{"compound": "deprotonation of [TiO(C3H2O4)(H2O)3] to [Ti(C3H2O4)(OH)3(H2O)]⁻ and H⁺ in aqueous solution", "system": "ligand, in any protonation state: malonate", "method": "PBE0-D3(BJ)/SMD//B3LYP-D4 with 12 explicit outer waters", "remark": "the same calculation in ωB97M-V/SMD missed its lab check; the method's mean absolute error on like measurements is 2.2 log units", "−log Ka at 25 °C": 2.5}
{"compound": "(111)[1-10] STGB in rutile SnO2", "method": "r2SCAN", "remark": "from thin grains and few k-points, so it can be tenths of an eV off", "highest occupied state energy referenced to the bulk valence-band maximum [eV]": -0.02, "lowest empty level relative to the bottom of the bulk conduction band [eV]": -0.09}
{"compound": "an isolated pair of neutral N and Ar atoms", "system": "lowest electronic state found", "method": "scalar-relativistic r2SCAN", "highest occupied orbital eigenvalue εH at 1.4 Å [eV]": -4.61, "highest occupied orbital eigenvalue εH at 1.5 Å [eV]": -4.67, "highest occupied orbital eigenvalue εH at 1.6 Å [eV]": -4.75, "highest occupied orbital eigenvalue εH at 1.8 Å [eV]": -4.96, "highest occupied orbital eigenvalue εH at 2 Å [eV]": -6.08, "highest occupied orbital eigenvalue εH at 2.2 Å [eV]": -7.10}
{"compound": "MoF6 adsorbed on bare cubic TaN(100), distorted", "system": "coverage 0.65 per nm², intact", "method": "r2SCAN+rVV10", "remark": "the thin slab distorts; the surface is metastable, as it has a lower form; at best metastable, as a reacted form is lower in r2SCAN+rVV10", "slab deformation energy [eV]": 1.15, "deformation energy of the adsorbate [eV]": 5.75, "ΔE_int of the deformed adsorbate and slab [eV]": -12.75, "ΔEc,nl on adsorption (nonlocal dispersion term) [eV]": -0.60}
{"compound": "Ga2O3 in the amorphous phase", "system": "Ga atom (bonded to 4 O; 2.97 Å from the defect) at interstitial H (charge -1; as H on metal; nearest metals Ga at 1.6 Å, Ga at 2.8 Å, Ga at 2.9 Å, Ga at 3.0 Å and Ga at 3.2 Å)", "method": "r2SCAN", "remark": "such values missed their lab check; a learned potential made the glass; usually not the lowest form at this charge", "⁷¹Ga NMR quadrupolar coupling parameter C_Q [MHz]": 22.7, "asymmetry parameter of the nuclear quadrupole interaction": 0.88}
{"compound": "layer of adsorbed SiCl on silicon-terminated CoSi2 (111)", "system": "A = 1.12 nm²", "method": "optB88-vdW//rev-vdW-DF2", "remark": "not checked against measurements; the surface itself rearranges", "average formation energy ΔE_form per adsorbed species at 11.7 adsorbates/nm², with gaseous SiH4, HCl and H2 as references [eV]": -0.76}
{"compound": "α-PbO2-phase TiO2 with 1 Be on the Ti sublattice and 2 F on the O sublattice per 16-f.u. supercell", "system": "space group P1, fully optimized lattice, most stable atomic arrangement found", "method": "r2SCAN+rVV10", "remark": "not checked against measurements; the α-PbO2-type cell is partly reconstructed; the α-PbO2-type cell's phonons weren't tested", "shortest lattice parameter [Å]": 4.534, "middle lattice parameter [Å]": 4.886, "maximum lattice parameter [Å]": 5.505, "volume per formula unit [Å³]": 30.49, "maximum atomic displacement from ideal positions [Å]": 1.24}
{"compound": "amorphous 1:4:1 indium-gallium-zinc oxide", "system": "H atom (of a hydroxyl; nearest O at 0.984 and 1.87 Å; its O has Ga at 1.86 Å (which has 4 O), Zn at 1.99 Å (4 O)) at interstitial H (charge -1; as a hydroxyl; nearest metals Ga at 2.4 Å, Zn at 2.5 Å, Zn at 2.5 Å, Ga at 2.8 Å and In at 3.0 Å)", "method": "HSE06 on r2SCAN geometries", "remark": "such values missed their lab check, which had only other elements; a learned potential made the glass; it may ionize in a larger cell; metals trap two of the electrons, and in HSE06 such forms are almost never as stable as charge +1", "electric quadrupole coupling constant C_Q of the ²H nucleus [MHz]": 0.234, "asymmetry parameter of the nuclear quadrupole interaction": 0.09}
{"compound": "gas-phase dissociation nacnac → CH3NC(CH3)CHC(CH3)N + CH3", "system": "parent molecule: the neutral radical of the N,N'-dimethyl-2,4-pentanediiminato ligand", "method": "r2SCAN-D4//ωB97X-D3(BJ)", "remark": "not checked against measurements", "bond dissociation energy (BDE) at 0 K [eV]": 2.73}
{"compound": "gaseous MoH2F2⁺", "system": "doublet, rearranged, cation of: difluorodihydridomolybdenum", "method": "PBE0-D3(BJ)//ωB97X-D3(BJ)", "Eel(quartet) − Eel(doublet) [eV]": 0.07}
{"compound": "gaseous Ni(EtCp)F⁻", "system": "doublet, anion of: (ethylcyclopentadienyl)fluoronickel", "method": "ωB97X-D3(BJ)", "zero point energy (ZPE) [eV]": 3.813}
{"compound": "Pt2Si", "space_group": "I4/mmm", "system": "randomly placed Si vacancies, 6.1 per 100 lattice sites, or 18% of the Si sites", "method": "PBEsol", "remark": "even the perfect host changes shape in PBEsol, so it may not keep this structure", "smallest nearest-neighbour separation between silicon atoms [Å]": 3.74, "smallest separation between any silicon atom and its nearest platinum neighbour [Å]": 2.35, "smallest nearest-neighbour separation between platinum atoms [Å]": 2.59}
{"compound": "MnP-type nickel monosilicide", "system": "O_i migration, path: the lowest for long-range travel along one line", "method": "r2SCAN", "remark": "a rival form or path lies close; not checked against measurements", "migration volume ΔVm = ∂Em/∂P [Å³]": -1.5, "slope of migration energy vs. tensile biaxial strain in the (001) plane [meV/%]": -70, "strain sensitivity of the diffusion (migration) barrier, ∂Em/∂ε, uniaxial stress along [100], tension positive [meV/%]": -45}
{"compound": "Si(CH3)2 on Ni(111)", "method": "rev-vdW-DF2", "q_Bader(ads) [e]": 0.48, "adsorption-induced work function change at a coverage of one adsorbate per 0.85 nm² [eV]": -0.69, "highest adsorbate normal-mode frequency (harmonic approximation) [cm⁻¹]": 2994}
{"compound": "TaC", "space_group": "Fm-3m", "system": "randomly placed O atoms on C sites, 12.0 per 100 lattice sites, or 24% of the C sites, atoms at rest, averaged over directions", "method": "PBEsol + Kubo-Greenwood", "remark": "not checked against measurements", "residual (zero-temperature) resistivity [micro-ohm cm]": 80.7, "concentration-normalised residual resistivity of the defects [μΩ cm per % of sites]": 6.7}
{"compound": "gas-phase dissociative ionization e⁻ + GeH3(NEtMe) → GeH2(NEtMe) + H⁺ + 2 e⁻", "method": "B2GP-PLYP-D3(BJ)//ωB97X-D3(BJ)", "remark": "not checked against measurements", "0 K thermochemical threshold energy [eV]": 16.86}
{"compound": "the gas-phase dissociative electron attachment e⁻ + SiCl2(NH2)2 → SiCl2(NH2)⁻ + NH2", "method": "r2SCAN-D4//ωB97X-D3(BJ)", "remark": "not checked against measurements", "0 K thermochemical threshold energy [eV]": 2.43}
{"compound": "Cu", "space_group": "Fm-3m", "system": "cleavage through a sheet of Bi on Cu sites in the (111) plane, 4.52 Bi per nm² or 1 per 4 primitive cells of the plane, neutral cell, cut between atomic planes 2.06 Å apart", "method": "r2SCAN", "remark": "the guests by themselves already part the crystal", "traction at a rigid opening displacement of 0.25 Å [GPa]": 5.19, "traction at a rigid opening displacement of 0.45 Å [GPa]": 6.29, "traction at a rigid opening displacement of 0.53 Å [GPa]": 6.41, "traction at a rigid opening displacement of 0.65 Å [GPa]": 6.24, "traction at a rigid opening displacement of 0.9 Å [GPa]": 5.51, "traction at a rigid opening displacement of 1.4 Å [GPa]": 3.38}
{"compound": "reaction Ti(N(CH3)2)3Cp(g) + Si2Cl6(g) + 4 H2(g) → TiSi2(s) + 3 CH3NCH2(g) + 5/2 C2H4(g) + 6 HCl(g)", "method": "RPBE//rev-vdW-DF2", "remark": "this method missed its lab check, putting depositions too far uphill", "reaction energy from total electronic energies [eV]": 6.64, "Gibbs reaction energy at 200 °C, all gases at 1 bar each [eV]": 2.07, "Gibbs reaction energy at 300 °C, all gases at 1 bar each [eV]": 1.17, "Gibbs reaction energy at 400 °C, all gases at 1 bar each [eV]": 0.28}
{"compound": "formation of the MnO3⁺/Cl⁻ ion pair (cation rearranged) in electron collisions with free MnO3Cl molecules", "method": "CCSD(T)//ωB97X-D3(BJ)", "remark": "not checked against measurements; some of this molecule's thresholds have a large triples correction", "0 K thermochemical threshold energy [eV]": 11.01}
{"compound": "CuCl adsorbed on Al-terminated θ-CuAl2(001)", "method": "rev-vdW-DF2", "remark": "this method missed its lab check; some starts fell apart, so it may be short-lived", "E_ads (negative if bound) [eV]": -3.32, "E_f [reference phases: Cu(s), HCl(g), H2(g)] [eV]": -1.24}
{"compound": "free-standing (010) slab of polar orthorhombic (Pca21) Hf0.5Zr0.5O2 with 6 cation layers", "system": "spontaneous polarization along c, Hf/Zr/Hf/Zr plane sequence, top and bottom surfaces each with 1 NH3 added per 27 Å²", "method": "r2SCAN+rVV10", "remark": "not checked against measurements", "surface stress σs parallel to the 5.06 Å side of the cell (+ tensile, − compressive) [N/m]": -1.97, "transverse surface stress (90° to the 5.06 Å cell axis, tensile > 0) [N/m]": 0.80, "magnitude of the surface shear stress along the 5.06 Å cell edge [N/m]": 0.48}
{"compound": "a 5-atom Ru cluster on Si(111), with one CH3 on each top Si atom", "system": "lowest form found, unreacted with the surface", "method": "rev-vdW-DF2", "remark": "the same calculation in r2SCAN+rVV10 missed its lab check; a much lower form may have been missed; rests on an intact structure that is metastable against reacting with the surface", "fragmentation energy into adsorbed clusters of 3 and 2 atoms [eV]": 6.10}
{"compound": "hydroxylated monoclinic ZrO2(-111), with 4.5 bridging OH per nm²", "system": "band of the O-H stretch of weakly hydrogen-bonded OH bonded to two Zr (one mode per cell) at the reacting site after the step O-H* + HfCl4 → O-HfCl3* + HCl, 1.3 nm² cell", "method": "PBEsol", "remark": "not checked against measurements; the product may have lower forms", "IR intensity per cell with the field normal to the surface [km/mol]": 53}
{"compound": "amorphous SiO2 of low density", "system": "one H2 molecule, at one cell's lowest site, centred 3.11 Å from the nearest atom of the undisturbed glass, closest contact H to O 2.77 Å, at rest", "method": "r2SCAN+rVV10", "remark": "the glass is a bond-switching model", "highest harmonic vibrational wavenumber of the guest in the rigid glass [cm⁻¹]": 4360, "2nd largest harmonic wavenumber of the guest species with the host immobilized [cm⁻¹]": 230, "3rd highest harmonic frequency of the guest (host atoms fixed) [cm⁻¹]": 210, "4th highest harmonic frequency from the guest-only partial Hessian [cm⁻¹]": 170}
{"compound": "O-deficient, Lu-doped monoclinic HfO2 (P21/c), 18.8% of cation sites holding Lu and 4.69% of O sites empty for charge neutrality", "system": "σ = 0, single SQS configuration, Hf26Lu6O61", "method": "r2SCAN+rVV10", "remark": "not checked against measurements; the polar phase is strongly distorted; a more distorted form of the stress-free polar phase is lower", "relative energy (polar Pca2_1 phase = 0) [meV per formula unit]": -13.2}
{"compound": "GaPtCa", "space_group": "Pnma", "system": "geometry optimized at the r²SCAN level, axis convention b < a < c", "method": "LAK + Boltzmann transport with a constant mean free path", "remark": "not checked against measurements", "orbital MR (B ⊥ I, Bλ = 100 T nm, three-axis average) [%]": 4.0, "orbital MR (B ⊥ I, Bλ = 1000 T nm, three-axis average) [%]": 74, "longitudinal orbital magnetoresistance Δρ/ρ at Bℓ = 100 T nm, averaged over three axes [%]": 2.1, "longitudinal orbital magnetoresistance Δρ/ρ at Bℓ = 1000 T nm, averaged over three axes [%]": 33}
{"compound": "shorted metal-ferroelectric-metal structure of Pca2_1 Hf0.5Zr0.5O2(001) with W(110) as top and bottom electrodes", "system": "8 cation planes thick, ordered alloy, bcc W strained to fit the film, abrupt single-domain model, polarization counted from cubic fluorite, with 1/2 O removed for each outermost cation at its top interface, polarized toward the top interface", "method": "LDA on r2SCAN+rVV10 geometries", "remark": "not checked against measurements", "normal component of the electric field within the film (negative if directed against the polarisation) [MV/cm]": -2.4}
{"compound": "Si36N22C28H54 model of a-SiCN:H at 39 at% H", "system": "reaction Si-C + NH3 → Si-NH2 + H-C of one molecule with one Si-C bond, mean value for 3 representative bonds", "method": "r2SCAN on r2SCAN+rVV10 geometries", "remark": "the same calculation in r2SCAN+rVV10 missed its lab check on reaction energies; the glass is a bond-switching model", "overall reaction energy from the free gas molecule and guest-free glass to the product (negative if downhill) [eV]": 1.73}
{"compound": "MgO (magnesium oxide)", "space_group": "Fm-3m", "system": "knocked-on oxygen atom, single 35.7 eV recoil along [-0.38 0.53 1] in a 184-atom cell at 0 K, 6-fold Mg coordination, launched 33° from the vector to a bonded neighbour, initial line of flight passing 1.1 Å from the Mg atom 1.8 Å ahead", "method": "r2SCAN molecular dynamics", "potential energy increase ΔU with respect to the ideal lattice after 28.38 fs [eV]": 21.76, "potential energy increase ΔU with respect to the ideal lattice after 42.57 fs [eV]": 25.24, "potential energy increase ΔU with respect to the ideal lattice after 62.66 fs [eV]": 27.39, "potential energy increase ΔU with respect to the ideal lattice after 93.98 fs [eV]": 20.77, "potential energy increase ΔU with respect to the ideal lattice after 140.87 fs [eV]": 20.14, "potential energy increase ΔU with respect to the ideal lattice after 209.51 fs [eV]": 18.30}
{"compound": "deprotonation of [Hg(OH)2(H2O)] to [Hg(OH)3]⁻ and H⁺ in aqueous solution", "method": "r2SCAN-D4/SMD//B3LYP-D4 with 12 explicit outer waters", "remark": "the same calculation in ωB97M-V/SMD missed its lab check; the method's mean absolute error on like measurements is 2.6 log units", "−log Ka at 25 °C": 11.0}
{"compound": "gaseous YMeCl2", "system": "name: dichloro(methyl)yttrium", "method": "ωB97M-V//ωB97X-D3(BJ)", "cation energy change on optimisation from the neutral molecule's geometry [eV]": -0.94, "ΔE_relax (anion, neutral geometry → anion geometry) [eV]": -0.13}